First-principles data

We ran r2SCAN ΔSCF on r2SCAN+rVV10 geometries on an S atom (bonded to H and C, and to 2 Rh of the surface) of intact adsorbed EtSH on adsorbate-free Rh(111) (adsorbed at an areal density of 1.01/nm²) (remark: not checked against measurements; at best metastable, as a reacted form is lower) and found that its core-level S 2p3/2 binding-energy shift (relative to S bonded to H and C in gaseous EtSH, after adding the adsorbate-free surface's work function) is 0.02 eV, its initial-state part of the S 2p3/2 shift (relative to S bonded to H and C in gaseous EtSH, after adding the adsorbate-free surface's work function) is 3.48 eV and its final-state (screening) part of the S 2p3/2 shift (relative to S bonded to H and C in gaseous EtSH, after adding the adsorbate-free surface's work function) is -3.46 eV.
When an S atom (in Br2HHfS; bonded to H and Hf; accepting an H bond from O) of the adsorbed product of the step O-HfBr3* + H2S → O-HfBr2(SH)* + HBr (earlier: HfBr4 binds at O-H and loses Br as HBr) on α-cristobalite SiO2(101) with 4.9 single silanols per nm² (coverage 0.61 per nm²) is calculated with r2SCAN ΔSCF on r2SCAN+rVV10 geometries (remark: not checked against measurements; the product may have lower forms), the S 2p3/2 binding energy shift relative to S bonded to 2 H in gas-phase H$_2$S is -2.29 eV, the S 2p3/2 binding-energy shift excluding final-state relaxation, relative to S coordinated to 2 H in gaseous H$_2$S is -0.34 eV and the S 2p3/2 final-state shift (screening part only) vs. S bonded to 2 H in H$_2$S(g) is -1.95 eV.